Calculated properties

NiSi2 (nickel disilicide), (111) thin film, approximately 9 Å thick, with V on the outermost Si sites; BLYP; WF: 3.55 eV
Si3N4 (silicon nitride), (0001) thin film, approximately 7 Å thick, with As on the outermost N sites; PBEsol; calculated direct band gap: 1.242 eV
GaAlSb2(010) surface (Cm, monoclinic), thickness t = 11.2 Å; PW91; calculated band gap: 0.00 eV
InGaAlP3 (P3m1, trigonal), silicon dopant on an aluminum site (site 1 of 2), 1 of 6 replaced; PBEsol; ΔE_sub: 1.72 eV
Nb4S5Te3 (Cm, monoclinic); PBE+D3(BJ); formation energy per atom: -0.91 eV per atom
Fe2Co3NiO8 (R-3m, rhombohedral); RPBE (remark: doubtful); magnetic moment per atom: 0.50 Bohr magnetons per atom
In2GaAs2Sb(010) surface (Cm, monoclinic), thickness t = 6.4 Å; r2SCAN; mean distance to the closest neighbouring atom: 2.556 Å; extent of the slab's atomic coordinates along the surface normal: 5.076 Å; minimum nearest-neighbour distance: 2.421 Å
marcasite-type iron diphosphide (Pnnm, orthorhombic); PW91 (remark: doubtful: it includes the strain energy of another functional's geometry); formation energy per atom: -0.55 eV per atom; vs experiment: formation enthalpy -46 kcal/mol, or -0.665 eV/atom (298 K)
K5Sr2Bi3(100) surface (I4/mmm, tetragonal), thickness t = 8.6 Å; PET-OMat-S (machine-learned potential); surface energy γ: 0.28 J/m^2
Be3ZnO4(010) surface (Amm2, orthorhombic), thickness t = 6.8 Å; MACE-MPA-0 (machine-learned potential); surface energy γ: 2.62 J/m^2
chalcopyrite copper indium diselenide(110) surface, thickness t = 8.3 Å; r2SCAN (remark: doubtful: it includes the strain energy of another functional's geometry); surface energy γ: 0.41 J/m^2
Sc2AlN3(110) surface (I4/mmm, tetragonal), thickness t = 8.8 Å; PBE; electron affinity χ: 2.83 eV
wurtzite indium(III) arsenide(11-20) surface (P6_3mc, hexagonal), thickness t = 10.7 Å; LDA; electron affinity χ: 4.25 eV; vs experiment: InAs (zincblende, F-43m): electron affinity 4.9 eV (298 K)
HfNbCN (R3m), neutral N vacancy, 28-atom cell, from the pure elements; r2SCAN (remark: doubtful); E_f: 2.56 eV
Pb2SnO3 (P2_1/m, monoclinic), neutral copper in an interstitial position, 24-atom cell, chemical potentials of the pure elements; rev-vdW-DF2; E_f: 2.04 eV
GaTeCl (Pnnm, orthorhombic), isolated sheet, layer count 1; r²SCAN+D3(BJ); directional harmonic mean hole mass ⟨1/mh*⟩⁻¹: 0.303 m₀